ZrSiO4 [I41/amd], P on Si's site next to a vacancy of O, charge -3 by DFT (r2SCAN) => Bader charge of Zr (one atom 3.9 Å from the defect's centre) 2.68 e, Bader charge of Zr (one atom 4.0 Å from the defect's centre) 2.67 e, Bader charge of O (one atom 4.2 Å from the defect's centre) -1.50 e
bare monoclinic ZrO2(-111), surface Zr atom (bonded to 6 O, and to Se of the adsorbate; 0.8 Å below the adsorbate-free surface's top heavy atom; one of 2 alike) beside reacted H2Se (split into HSe (on Zr) and H (on O)), coverage 0.75 per nm² by r2SCAN on r2SCAN+rVV10 geometries (remark: other products may be lower) => Bader charge of Zr (ground state) 2.61 e, Bader charge of Zr (with the core hole, counting its charge) 2.60 e, range of the initial-state Zr 3d5/2 shifts over the like atoms (highest less lowest) 0.25 eV
rhodium silicide RhSi [Pnma], zirconium incorporated on the silicon sublattice by DFT (r2SCAN) => Bader charge of Zr 1.72 e, magnetic moment of Zr 0 μB, relaxation volume 11.1 Å³, shortest Zr-Rh distance 2.54 Å, shortest Zr-Si distance 2.83 Å
Ru-Al compound RuAl [Pm3̄m], vacancy-assisted zirconium migration, Zr substituting for Ru together with an Ru vacancy as the initial state, whose lowest-energy solute-vacancy complex places Zr on an Al site by DFT (r2SCAN) => Bader charge of Zr (in the lowest state) 1.49 e, magnetic moment of Zr (in the lowest state) 0 μB, relaxation volume (in the lowest state) 8.5 Å³, shortest Zr-Ru distance (in the lowest state) 2.57 Å, shortest Zr-Al distance (in the lowest state) 2.82 Å